Simulation summary

compound & symmetry & method & result \\
\hline
Ca4N2Cl & R-3m & r2SCAN+rVV10 & total magnetic moment per atom 0.0 μ_B/atom \\
intermetallic MgVOsIr & F-43m, cubic & DFT (r2SCAN) & calculated E$_{gap}$ 0.0 eV \\